DFT results

* orthorhombic Au4CdK2S4 (Ibam): r2SCAN ν of the strongest IR band 204 cm-1, integrated IR intensity (strongest peak) 145 km/mol, sum of infrared (IR) band intensities 1127 km/mol, highest polar longitudinal optical phonon frequency 359 cm-1
* α-gallium trifluoride: r2SCAN ν of the strongest IR band 569 cm-1, integrated IR intensity (strongest peak) 339 km/mol, sum of infrared (IR) band intensities 1075 km/mol, highest polar longitudinal optical phonon frequency 666 cm-1
* monoclinic Li4O3H3Cl (P21/m): r2SCAN ν of the strongest IR band 448 cm-1, integrated IR intensity (strongest peak) 763 km/mol, sum of infrared (IR) band intensities 3695 km/mol, highest polar longitudinal optical phonon frequency 3799 cm-1
* hexagonal CuTb3SiS7 (P63): r2SCAN ν of the strongest IR band 259 cm-1, integrated IR intensity (strongest peak) 1302 km/mol, sum of infrared (IR) band intensities 4997 km/mol, highest polar longitudinal optical phonon frequency 574 cm-1
* niocalite NbCa7Si4O17F: r2SCAN ν of the strongest IR band 961 cm-1, integrated IR intensity (strongest peak) 1190 km/mol, sum of infrared (IR) band intensities 21364 km/mol, highest polar longitudinal optical phonon frequency 1075 cm-1
* orthorhombic TiMgN2 (Pnma): r2SCAN ν of the strongest IR band 118 cm-1, integrated IR intensity (strongest peak) 2474 km/mol, sum of infrared (IR) band intensities 7562 km/mol, highest polar longitudinal optical phonon frequency 825 cm-1
* orthorhombic InCa3P3 (Pnma): r2SCAN ν of the strongest IR band 241 cm-1, integrated IR intensity (strongest peak) 1051 km/mol, sum of infrared (IR) band intensities 4097 km/mol, highest polar longitudinal optical phonon frequency 338 cm-1
* tetragonal Pt4TiZr2Sb4 (I-42m): r2SCAN ν of the strongest IR band 168 cm-1, integrated IR intensity (strongest peak) 469 km/mol, sum of infrared (IR) band intensities 1641 km/mol, highest polar longitudinal optical phonon frequency 262 cm-1
* wurtsalt ZrZnN2: r2SCAN ν of the strongest IR band 271 cm-1, integrated IR intensity (strongest peak) 5065 km/mol, sum of infrared (IR) band intensities 6916 km/mol, highest polar longitudinal optical phonon frequency 735 cm-1
* CsNdZnTe3 (Cmcm): r²SCAN+rVV10 and r²SCAN ν of the strongest IR band 105 cm-1, integrated IR intensity (strongest peak) 247 km/mol, sum of infrared (IR) band intensities 894 km/mol, highest polar longitudinal optical phonon frequency 193 cm-1
* orthorhombic AlBa3S4Cl (Pnma): r²SCAN+rVV10 and r²SCAN ν of the strongest IR band 494 cm-1, integrated IR intensity (strongest peak) 571 km/mol, sum of infrared (IR) band intensities 3086 km/mol, highest polar longitudinal optical phonon frequency 524 cm-1
* rhombohedral IrAuS2 (R-3m): r2SCAN ν of the strongest IR band 409 cm-1, integrated IR intensity (strongest peak) 16.3 km/mol, sum of infrared (IR) band intensities 31.2 km/mol, highest polar longitudinal optical phonon frequency 410 cm-1
* orthorhombic TmSeO3Cl (Pnma): r2SCAN ν of the strongest IR band 657 cm-1, integrated IR intensity (strongest peak) 990 km/mol, sum of infrared (IR) band intensities 3437 km/mol, highest polar longitudinal optical phonon frequency 913 cm-1
* Ca2MgAsP (Cmc21): r2SCAN ν of the strongest IR band 350 cm-1, integrated IR intensity (strongest peak) 405 km/mol, sum of infrared (IR) band intensities 2327 km/mol, highest polar longitudinal optical phonon frequency 389 cm-1
* tetragonal ZnLa2BaS5 (I4/mcm): r2SCAN ν of the strongest IR band 131 cm-1, integrated IR intensity (strongest peak) 1637 km/mol, sum of infrared (IR) band intensities 4443 km/mol, highest polar longitudinal optical phonon frequency 388 cm-1
* tetragonal CuKO (I4/mmm): r2SCAN ν of the strongest IR band 606 cm-1, integrated IR intensity (strongest peak) 366 km/mol, sum of infrared (IR) band intensities 555 km/mol, highest polar longitudinal optical phonon frequency 639 cm-1
* monoclinic Bi2S3 (bismuth trisulfide) (C2/m): r²SCAN+rVV10 and r²SCAN ν of the strongest IR band 108 cm-1, integrated IR intensity (strongest peak) 1740 km/mol, sum of infrared (IR) band intensities 3624 km/mol, highest polar longitudinal optical phonon frequency 295 cm-1
* hexagonal ScK3Si2O7 (P63/mmc): r2SCAN ν of the strongest IR band 920 cm-1, integrated IR intensity (strongest peak) 4252 km/mol, sum of infrared (IR) band intensities 9928 km/mol, highest polar longitudinal optical phonon frequency 1091 cm-1
* MgSc2HfO6 (R3): r2SCAN ν of the strongest IR band 422 cm-1, integrated IR intensity (strongest peak) 2124 km/mol, sum of infrared (IR) band intensities 10144 km/mol, highest polar longitudinal optical phonon frequency 726 cm-1
* tetragonal Bi2TbO4Br (P4/mmm): r2SCAN ν of the strongest IR band 269 cm-1, integrated IR intensity (strongest peak) 4567 km/mol, sum of infrared (IR) band intensities 7037 km/mol, highest polar longitudinal optical phonon frequency 534 cm-1
* orthorhombic WOF3 (P212121): r²SCAN+U and HSE06 ν of the strongest IR band 745 cm-1, integrated IR intensity (strongest peak) 633 km/mol, sum of infrared (IR) band intensities 2876 km/mol, highest polar longitudinal optical phonon frequency 927 cm-1
* trigonal AgYP2Se6 (P-31c): r²SCAN+rVV10 and r²SCAN ν of the strongest IR band 434 cm-1, integrated IR intensity (strongest peak) 1207 km/mol, sum of infrared (IR) band intensities 1992 km/mol, highest polar longitudinal optical phonon frequency 453 cm-1
* monoclinic Eu2GeSe4 (P21): PBEsol+U ν of the strongest IR band 272 cm-1, integrated IR intensity (strongest peak) 246 km/mol, sum of infrared (IR) band intensities 1132 km/mol, highest polar longitudinal optical phonon frequency 297 cm-1
* orthorhombic CaScO4B (Pnma): r2SCAN ν of the strongest IR band 1234 cm-1, integrated IR intensity (strongest peak) 1269 km/mol, sum of infrared (IR) band intensities 6233 km/mol, highest polar longitudinal optical phonon frequency 1373 cm-1
* monoclinic LaMoO4F (lanthanum fluoride molybdate) (C2/m): r2SCAN ν of the strongest IR band 772 cm-1, integrated IR intensity (strongest peak) 1369 km/mol, sum of infrared (IR) band intensities 5365 km/mol, highest polar longitudinal optical phonon frequency 990 cm-1
* orthorhombic AlInZnO4 (Cmcm): r2SCAN ν of the strongest IR band 618 cm-1, integrated IR intensity (strongest peak) 754 km/mol, sum of infrared (IR) band intensities 4420 km/mol, highest polar longitudinal optical phonon frequency 864 cm-1
* orthorhombic TiAg2SrS4 (I222): r2SCAN ν of the strongest IR band 386 cm-1, integrated IR intensity (strongest peak) 1225 km/mol, sum of infrared (IR) band intensities 3596 km/mol, highest polar longitudinal optical phonon frequency 440 cm-1
* trigonal IrCaSiO6 (P-31c): r²SCAN and HSE06 ν of the strongest IR band 542 cm-1, integrated IR intensity (strongest peak) 5375 km/mol, sum of infrared (IR) band intensities 9033 km/mol, highest polar longitudinal optical phonon frequency 765 cm-1
* triclinic MnTa3P6O24 (P1): r²SCAN+U and HSE06 ν of the strongest IR band 943 cm-1, integrated IR intensity (strongest peak) 7007 km/mol, sum of infrared (IR) band intensities 48347 km/mol, highest polar longitudinal optical phonon frequency 1296 cm-1
* spinel cobalt rhodite: r²SCAN+U and HSE06 ν of the strongest IR band 523 cm-1, integrated IR intensity (strongest peak) 3841 km/mol, sum of infrared (IR) band intensities 4138 km/mol, highest polar longitudinal optical phonon frequency 646 cm-1
* orthorhombic SnInAgS4 (Imma): r2SCAN ν of the strongest IR band 214 cm-1, integrated IR intensity (strongest peak) 732 km/mol, sum of infrared (IR) band intensities 2335 km/mol, highest polar longitudinal optical phonon frequency 351 cm-1
* Ba5Ir2O10 (C2221): PBEsol+U ν of the strongest IR band 645 cm-1, integrated IR intensity (strongest peak) 2455 km/mol, sum of infrared (IR) band intensities 13769 km/mol, highest polar longitudinal optical phonon frequency 701 cm-1